Computed values

We ran r²SCAN+rVV10 on C$_{17}$H$_{16}$INO$_2$ (P2$_1$) and found that its electron effective mass m* is 5.00 m_0.
When KHg$_2$AlS$_4$ (I222) is calculated with r²SCAN+rVV10 shifted to the HSE06 gap, the refractive index for 589 nm light polarised parallel to the a-axis is 2.61, the b-axis refractive index at 589 nm is 2.45 and the index of refraction along c at a wavelength of 589 nm is 2.18.
We ran r²SCAN + spin-orbit coupling on CaSbO2I (Cmcm) and found that its valence-band spin splitting is 0.00 meV, its VB spin-splitting coefficient α is 0.00 eV Å, its SOC-induced conduction-band spin splitting is 0.00 meV and its conduction-band spin-splitting constant α is 0.00 eV Å.
We ran r²SCAN+U+rVV10 on NaAgMoBr$_6$ (P$\bar{3}$1c) and found that its electron mass m* in the basal (ab) plane is 1.7 m_0 and its electron mass parallel to the c-axis is 1.1 m_0.
When Ba2CaCl6 (Immm) is calculated with r²SCAN+rVV10, the electron density-of-states effective mass is 2.4 m_0, the effective density of states in the conduction band at 300 K is 9.6e+19 per cm³, the CB1–CB2 separation is 0.36 eV, the m$_h$* is 1.6 m_0, the m*$_{DOS}$,h is 4.1 m_0 and the N$_v$ at 300 K is 2.1e+20 per cm³.
We ran r²SCAN on Rh$_{10}$As$_4$P (R$\bar{3}$m) and found that its ε$_2$ at 0.5 eV excluding the intraband (Drude) term is 20, its ε$_2$ at 0.75 eV excluding the intraband (Drude) term is 14, its ε$_2$ at 1 eV excluding the intraband (Drude) term is 15, its ε$_2$ at 1.25 eV excluding the intraband (Drude) term is 15, its ε$_2$ at 1.5 eV excluding the intraband (Drude) term is 14 and its ε$_2$ at 2 eV excluding the intraband (Drude) term is 16.
When CrRu5 (Amm2) is calculated with r²SCAN (remark: metallic, and in good metals electrons carry most of the heat), the B/G ratio is 1.64, the v$_l$ is 6.71 km s⁻¹, the shear wave velocity is 3.89 km s⁻¹, the average sound speed v$_{avg}$ is 4.31 km s⁻¹, the θ$_{Debye}$ is 541 K and the minimum lattice thermal conductivity is 1.4 W m⁻¹ K⁻¹.
We ran r²SCAN on FeInUS$_3$ (Cmcm) and found that its site-resolved magnetic moment (Fe) is 3.03 Bohr magnetons and its site-resolved magnetic moment (U) is -2.06 Bohr magnetons.
We ran r²SCAN on La8C8Cl5 (P21/c) and found that its nearest-neighbour spacing d(C–C) is 1.35 Å, its NN La–C separation is 2.43 Å and its NN La–Cl separation is 2.96 Å.
We ran r²SCAN+rVV10 shifted to the HSE06 gap on hexagonal Bi$_2$Ge$_2$Te$_5$ and found that its refractive index for 589 nm light polarised normal to the c axis is 6.02 and its index of refraction along c at a wavelength of 589 nm is 6.30.
We ran r²SCAN on SrTiSi$_3$O$_9$ (P$\bar{6}$c2) and found that its heat of formation is -3.2 eV per atom.
We ran r²SCAN+U+rVV10 on Cs2HgWCl6 (R-3m) and found that its magnetic moment per atom is 0.0 Bohr magnetons per atom.
We ran r²SCAN+rVV10 on K$_2$SrNpS$_4$ (P2/m) and found that its volume is 27 Å3/atom.
When La$_2$Ga$_2$Al (C2/m) is calculated with r²SCAN, the heat of formation is -0.7 eV per atom.
We ran r²SCAN+rVV10 on Ba2YTaS6 (Fm-3m) and found that its average Bader volume of Ba is 28.2 Å^3, its average Bader volume of Y is 13.4 Å^3, its average Bader volume of Ta is 11.4 Å^3 and its average Bader volume of S is 29.0 Å^3.
When Y$_3$Rh$_2$PtIn$_3$ (P$\bar{6}$2m) is calculated with r²SCAN, the theoretical electronic band gap is 0.0 eV.